Task: estimate the a hydrogen-like model (on r²SCAN+rVV10's band mass) result for Al$_{\mathrm{i}}$ in wurtzite indium antimonide (remark: a hydrogen-like estimate).
Answer: E$_{C}$ − E$_{D}$ 0.00 eV and energy separation between the deepest defect level and the nearest band edge 0.00 eV

Task: estimate the r2SCAN result for monoclinic CuO$_{4}$Ru (#14).
Answer: V/N 10.1 Å³ per atom

Q: What does r2SCAN give for monoclinic Ge$_{4}$Ni$_{7}$Y$_{3}$ (#12)?
A: The V/N is 15.1 Å³ per atom.

Task: estimate the r2SCAN result for a (331) slab of cubic MnPd$_{2}$Sn (#225).
Answer: E$_{surf}$ 1.20 J/m^2

Q: What does r2SCAN give for a (012) slab of orthorhombic AlBaLaO$_{4}$ (#19)?
A: The E$_{surf}$ is 1.15 J/m^2.

Q: What does r²SCAN+rVV10 give for cubic AcSb (#225)?
A: The net magnetic moment μ is 0.00 Bohr magnetons per atom.

Q: What does r2SCAN give for hexagonal Ir$_{3}$Pt$_{3}$Zr$_{10}$ (#189)?
A: The V/N is 19.6 Å³ per atom.

Q: What does r2SCAN give for orthorhombic CuPdSr (#62)?
A: The rigidity modulus is 25 GPa and the modulus of elasticity is 66 GPa.